Formula & Space group & Case & Functional & Remark & ¹⁷O quadrupole coupling constant [MHz] & Spin-up minus spin-down electron count in the atom's Voronoi cell [electrons] \\
\hline
monoclinic HfO$_2$ & P2$_1$/c & Mg$_{Hf}$ defect, charge -1, spin 1/2, about C1 symmetry, nucleus: O with 2 Hf at 1.98 to 2.06 Å and 1 Mg at 2.02 Å, 2.78 Å from the atom with the most spin & r2SCAN on HSE06 geometries & this charge is never the stable one & 1.00 & 0.037 \\